First-principles data

At the HSE06 ΔSCF on r2SCAN+rVV10 geometries level, a surface O atom (bonded to Si; accepting an H bond from N, accepting an H bond from O; 0.1 Å above the adsorbate-free surface's top heavy atom) beside intact adsorbed HNMe2 on α-quartz SiO2(0001) with a geminal silanol density of 9.7 nm⁻² (at a coverage of 0.70/nm²) (remark: its lab check passed, but had no case like this) shows an EB(O 1s) (adsorbate-free surface E_vac = 0, calibrated to one experimental line) of 536.14 eV and an O 1s core-level shift with respect to the substrate line of -1.85 eV.